## SiO2(101) (α-cristobalite, 4.9 single silanols/nm²), reaction O-Ga(NMe2)2* + NH3 → O-Ga(NH2)(NMe2)* + HNMe2 (co-reactant's ligand exchange; following O-H* + Ga(NMe2)3 → O-Ga(NMe2)2* + HNMe2; the grafted Ga is bonded to one O and one OH of the surface), simulation cell of area 1.63 nm²
RPBE//r2SCAN+rVV10 results
remark: not checked against measurements; includes a rearrangement of the surface
energy of adsorption of the unreacted species (exothermic taken as negative): -0.54 eV